First-principles data

compound; case; method; closest hafnium–tellurium distance, charge state +2 [Å]; magnitude of the Hf displacement from its lattice site for defect charge +2 [Å]
rhombohedral GeTe; point defect Hf_Ge; DD-RSH-CAM; 2.89; 0.39